{"formula": "Sb2SiO5", "sg": "C2/c", "xc": "a learned potential, which relaxed it where DFT didn't", "volume of the structure optimised with an ML potential alone [Å³/atom]": 13.62, "MLIP formation energy of the MLIP-relaxed structure [eV per atom]": -2.087, "ΔE_hull from MLFF-only structural relaxation [meV atom⁻¹]": 38}
{"formula": "BeTiB", "sg": "P6_3/mmc", "xc": "a learned potential, which relaxed it where DFT didn't", "volume of the structure optimised with an ML potential alone [Å³/atom]": 9.63, "MLIP formation energy of the MLIP-relaxed structure [eV per atom]": -0.544, "ΔE_hull from MLFF-only structural relaxation [meV atom⁻¹]": 71}